Simulation summary

WZ aluminum arsenide, uniaxial strain ∥ [0001]: +2% by PBEsol -> length of lattice vector a 3.993 angstrom, unit-cell parameter c 6.720 angstrom, crystal density 3.648 g/cm^3, average nearest-neighbor distance 2.462 angstrom, shortest Al nearest-neighbour distance 2.462 angstrom, maximum first-shell bond length around aluminum 2.494 angstrom; vs observed: unstrained AlAs (zincblende, F-43m): density 3.76 g/cm³ (calculated from lattice parameter)
triclinic AuMnPd4 [P-1] by PBEsol -> crystal density 12.67 g/cm^3, average nearest-neighbor distance 2.719 angstrom, length of lattice vector a 3.863 angstrom, cell parameter along the b axis 4.780 angstrom, unit-cell parameter c 5.549 angstrom, average nearest-neighbor distance at the 12-coordinate Au site 2.766 angstrom
hexagonal Ni3N (nickel nitride) [P6322], uniaxial strain ∥ [1-100]: +1% by r2SCAN -> average lateral strain -0.346 %
monoclinic C16H6N4O4 [P21], at a pressure of 1.5 GPa by HSE06+D3(BJ) (remark: without LO-TO splitting) -> highest phonon wavenumber at q = 0 (without LO–TO splitting) 3327 cm-1